{"compound": "germanium phosphide", "system": "nanosheet", "method": "HSE06", "calculated electronic band gap [eV]": 2.4}
{"compound": "ordered Pd2Ge0.5Si0.5", "space_group": "P-6, #174", "method": "PBEsol", "calculated electronic band gap [eV]": 0.0}
{"compound": "ordered Sc0.75Al0.25N", "space_group": "C2/m, #12", "method": "HSE06", "calculated electronic band gap [eV]": 1.3}
{"compound": "ordered Mg0.5Zn0.5O", "space_group": "P3m1, #156", "lab value": "Mg0.5Zn0.5O (alloy): band gap = 4.5 eV (film)", "method": "PBE", "calculated electronic band gap [eV]": 1.4}